- FeTe2 (P-3m1): DFT-PBE (remark: doubtful: it includes the strain energy of another functional's geometry) relative energy E_rel (reference: Pnnm structure) 125.4 meV/atom